Simulation summary

CH3CH(CH3)OH* → CH3C(CH3)OH* + H* on EtCp-precovered Ru(0001) (1.9 EtCp/nm²), slab cell with a surface area of 1.59 nm²
functional: rev-vdW-DF2
length of the breaking C-H bond in the transition state: 1.57 Å
modulus of the imaginary harmonic frequency of the transition structure on a rigid slab: 947 1/cm
net QTAIM charge on the adsorbate in the transition state: -0.20 e
zero-point energy correction to the forward activation energy: -0.17 eV